First-principles data

Crystal, Space group, System, Theory, Remark, Result
tetragonal Sr2ZrRuO6, I4/m, 4.5 GPa, LDA, -, total magnetic moment per atom 0.20 μB/atom
Mg2ZnO3, P-3m1, +1.2% biaxial strain in the (0001) plane, LDA, without LO-TO splitting, maximum zone-center phonon frequency (no LO-TO splitting) 620 cm-1
orthorhombic manganese(II) sulfide, Cmc2_1, shear strain of +3% between the [100] and [010] directions, PBEsol, doubtful, direction-averaged hole mass m_h (harmonic mean) 1.231 m_e
hexagonal WNbS3Te, P-6m2, -0.8% uniaxial strain parallel to [11-20], PBE+D3(BJ), -, D(E) averaged from about 0.4 eV below to about 0.4 eV above E_F 0.390 states/eV per atom; strain energy E_s 0.651 meV/atom; tension-positive uniaxial stress -1.283 GPa
tetragonal Zr2CS2, I4/mmm, lattice fixed to that of Ti2CS2, r²SCAN+D3(BJ), doubtful, D(E) averaged from about 0.2 eV below to about 0.2 eV above E_F 0.073 states/eV per atom
orthorhombic WZrSi2, Pmc2_1, -, SevenNet-0 (machine-learned potential), -, lowest zone-centre optic mode frequency (negative when imaginary) 86.89 cm-1
hexagonal RbVCl3, P6_3/mmc, ε_biax = +2.25% in the (0001) plane, PBE, "doubtful: the run may have ended in a false, metastable or unconverged electronic or spin state; without LO-TO splitting", maximum zone-center phonon frequency (no LO-TO splitting) 475 cm-1
WMoSe4, -, "nanosheet, strained +3% along both in-plane axes", PBE+SOC, -, ionization energy 5.23 eV
NaCl-type silver(I) fluoride, -, -, PBE, -, Fermi velocity averaged over the Fermi surface 2.099 10⁵ m/s
tetragonal RuCoAl, I4mm, -, PBE, -, "calculated density 8.094 g/cm^3; mean nearest-neighbour distance 2.525 angstrom; lattice parameter a 2.891 angstrom; c-axis length 9.180 angstrom; ⟨d_NN⟩ (Co site, 14-fold coordination) 2.716 angstrom"
orthorhombic TiTaWMo, Cmm2, ε_biax = +0.8% in the (010) plane, PET-OMAD-S (machine-learned potential), -, volume per atom 16.1 Å^3/atom
orthorhombic CaZrMn2Co2, Imm2, ε_biax = +2% in the (001) plane, r2SCAN, doubtful: it relaxed to a cell whose proportions differ from the given one's by over 8%, D(E) averaged from about 0.2 eV below to about 0.2 eV above E_F 0.624 states/eV per atom; electron spin polarization in an energy window around E_F -47.67 %; largest on-site spin moment 3.495 Bohr magnetons; strain energy E_s 5.212 meV/atom; mean in-plane stress σ_∥ (positive = tensile) 2.349 GPa